Computed values

With DFT (LDA), we obtain for a slab cut parallel to the (100) plane of ordered PtGe0.5Si0.5 (around 7 Å in thickness, indices relative to the ordered structure's axes) a work function of 5.06 eV.